## ZrMo2N in Cmmm, orthorhombic
HISS results
calculated band gap: 0.00 eV

## TaCo2Si2 in I4/mmm, tetragonal
HSE12s results
calculated band gap: 0.00 eV

## AlInCdSe3Te in P1, triclinic, +3.6% axial strain along [100] at fixed cross-section
HISS results
calculated band gap: 2.45 eV

## In3BP3As in R3m, rhombohedral
r2SCAN+D3(BJ)-ATM results
density of states within about 0.2 eV of the Fermi level: 0.040 states/eV per atom

## Hg4S3Se in P3m1
DFT-r2SCAN results
density: 7.543 g/cm³
mean distance to the nearest neighbour: 2.581 Å
lattice constant a: 4.235 Å
lattice constant c: 13.86 Å
mean distance from the Hg site to its 4 nearest neighbours: 2.596 Å

## Al2CuNiRu in I4mm, tetragonal, uniaxial [110] strain of +1.2%
DFT-r2SCAN results
volume: 12.5 Å³/atom

## Ti4Ag in I4/mmm, tetragonal, +4.5% [100]/[001] shear strain
EAM (force field) results
lowest optical phonon at the zone centre (negative if imaginary): 78.91 cm⁻¹

## Al3PSb2 in P3m1, trigonal
B1WC results
volume: 25.8 Å³/atom

## GaZr2N in Cm, monoclinic
r2SCAN+SOC results
calculated band gap: 0.00 eV

## NaInO2 (sodium indate) in I-42d, tetragonal
DFT-HSE06 results
remark: doubtful: it relaxed to a cell whose proportions differ from the given one's by over 8%; without LO-TO splitting
top optical phonon: 644 cm-1

## Bi5SbWO12 in P1, triclinic, (010) in-plane biaxial strain of +4.5%, no out-of-plane cell relaxation
DFT-r2SCAN results
remark: doubtful: two programs disagree under PBEsol
longest distance from Bi to its first shell of neighbours: 3.203 Å

## Ta5Mo in P4/mmm
DFT-HSE06 results
volume: 17.6 Å³/atom

## AgRuNb2 in P4/mmm, tetragonal
MS-PBEl results
density of states within about 0.2 eV of the Fermi level: 0.773 states/eV per atom
mean Fermi velocity: 4.980 10⁵ m/s

## ordered CaAuP0.5Sb0.5 in P3m1, trigonal, pressure: 1 GPa
DFT-HSE06 results
remark: without LO-TO splitting
top optical phonon: 226 cm-1

## PdGeF6 in R-3m, rhombohedral
DFT-HSE06 results
mean electron mass: 1.24 m_e

## Hf2SrPb2O7 in I4/mmm, tetragonal
DFT-PBEsol results
volume: 14.6 Å³/atom